Computed values

At the r²SCAN level, Ti$_6$BAs$_2$ (space group P$\bar{6}$2m) shows a ΔH$_f$ of -0.90 eV/atom.